Calculated properties

| Crystal | Symmetry | Method | Remark | Result |
|---|---|---|---|---|
| NaPrCl4 | P3 | DFT-HSE06 | 4f levels left out | calculated band gap 5.78 eV |
| HInTi3 | Pm-3m | DFT-r2SCAN | - | calculated density 5.97 g/cm3; energy above the lowest-energy combination of other phases -15 meV atom⁻¹; E_coh 4.08 eV atom⁻¹; D(E_F) 0.81 per eV per atom |